MgCoGe (magnesium cobalt germanide) [P4/nmm, no. 129], Rh replacing Co, site fraction 1/8 by MS-PBEl (remark: doubtful: it includes the strain energy of another functional's geometry) => substitution energy E_sub -0.78 eV
SrRh2O6 (strontium rhodium oxide) [P-31m, no. 162], neutral interstitial Sr, 27-site supercell, all Δμ = 0 relative to the elemental phases by r²SCAN => formation energy -4.65 eV
MoGaO4 (molybdenum gallium oxide) [I4_1md, no. 109] by PBEsol => elastic modulus C13 164.1 GPa, elastic modulus C33 412.2 GPa, elastic modulus C44 100.4 GPa, largest local magnetic moment (spin contribution) 0.518 Bohr magnetons, ν_VRH 0.325, longitudinal acoustic velocity (polycrystalline average) 7.462 km s⁻¹
HfCo4Ge6 (hafnium cobalt germanide) [I-42m, no. 121] by PBEsol => mean density of states in a window of roughly ±0.4 eV centred on EF 0.525 states/eV per atom
Mg2HfPt3 intermetallic [P-3m1, no. 164], neutral Pt on the Hf site, 36-site supercell, all Δμ = 0 relative to the elemental phases by r2SCAN-L (remark: doubtful: it includes the strain energy of another functional's geometry) => formation energy 1.71 eV
TaVMoC2 [R3m], neutral Mo vacancy, 35-atom cell, from the pure elements by r²SCAN => formation energy 2.93 eV
AlHfNbO6 (aluminum hafnium niobium oxide) [P4_2nm, no. 102], (100) slab, 4.7 Å thick film by HISS+SOC (remark: doubtful: it includes the strain energy of another functional's geometry) => surface formation energy 1.23 J m⁻²
(100)-oriented Ruddlesden-Popper Ba2ZrO4 surface [I4/mmm, no. 139], 10.4 Å thick film by WC => CBM depth below vacuum 0.45 eV
MgLaIrGe2 (magnesium lanthanum iridium germanide) [I-4m2, no. 119], (100) slab, 6.2 Å thick film by optB86b-vdW => mean density of states in a window of roughly ±0.2 eV centred on EF 0.738 states/eV per atom
SnGeO4 [I41md], (110) surface, 9.2 Å film by HSE06 => theoretical smallest direct gap 3.622 eV
CaNb2Ru3 intermetallic [P4/mmm, no. 123] by AM05 => mean density of states in a window of roughly ±0.4 eV centred on EF 0.642 states/eV per atom
Fr2ScInBr6 (francium scandium indium bromide) [Fm-3m, no. 225], Zn replacing In, site fraction 1/4 by HSE06 (remark: doubtful: it includes the strain energy of another functional's geometry) => substitution energy E_sub 1.36 eV
Zr8Ir5RhCo2 intermetallic [Cm, no. 8] by HSEsol => theoretical band gap 0.00 eV
La2Pd6In intermetallic [P-3m1, no. 164], (10-11) slab, 3.9 Å thick film by PET-MAD-S 1.6 (machine-learned potential) => surface formation energy 1.16 J m⁻²
Zr3S2Te2Se2 [P1, no. 1] by LDA => mean density of states in a window of roughly ±0.4 eV centred on EF 0.173 states/eV per atom
Mg4Pd3 [R-3], Li substituting for Pd, 1 in 12 by r2SCAN+rVV10+SOC (remark: doubtful: it includes the strain energy of another functional's geometry) => substitution energy E_sub 1.13 eV